lithium titanium oxide (Li$_{2}$TiO$_{3}$) (C2/c, monoclinic)
functional: GGA-PBEsol
computed band gap: 2.46 eV

NaYAsBr (R3m), (11-20) surface, 12.4 Å film
functional: HSE06@PBE
computed band gap: 2.35 eV

Nb$_{2}$AsP(010) surface (Imm2, orthorhombic), 5.1 Å thick film
functional: WC
computed band gap: 0.00 eV

magnesium zinc oxide (MgZnO$_{2}$) (P3m1, trigonal)
functional: HSE06@PBE
computed band gap: 3.59 eV
experimental value: Mg0.5Zn0.5O (alloy): band gap 4.5 eV (film, metastable solid solution)